1. Zn₂BeCdS₄ [R3m]: r2SCAN electron effective mass 0.22 electron masses
2. Cs₄TeSe [P4/mmm]: LDA (VWN) electron effective mass 0.31 electron masses
3. Zn₃Hg₄CdS₈ [R3m]: r2SCAN electron effective mass 0.09 electron masses
4. CuHg2GaSe2S2 [P1]: MVS electron effective mass 0.11 electron masses